Calculated properties

With HSE06 hybrid DFT, we obtain for C2H8Cl3MnN [P2_1/c, monoclinic] a theoretical bandgap of 5.5 eV.

Calculations on Co5Ir [Cmmm, orthorhombic] with r2SCAN meta-GGA yield an imaginary part of the interband dielectric function at 3 eV of 19 and an imaginary part of the interband dielectric function at 5 eV of 5.7.

With r2SCAN meta-GGA, we obtain for iridium-193 Mössbauer spectra of Sr2IrPdIn4 [Amm2, orthorhombic] an isomer shift at Ir nuclei with respect to a metallic Ir absorber of 0.01 mm/s.

Calculations on PtInSi [P4/nmm] with r2SCAN meta-GGA yield a V_zz(In) of -1.12 ×10²¹ V/m², an indium electric field gradient (EFG) asymmetry parameter of 0.00, an absolute value of eQV_zz/h at the indium nucleus of 20.9 MHz, a highest In NQR frequency of 3.48 MHz, a V_zz(Si) of 0.22 ×10²¹ V/m² and a silicon electric field gradient (EFG) asymmetry parameter of 0.00.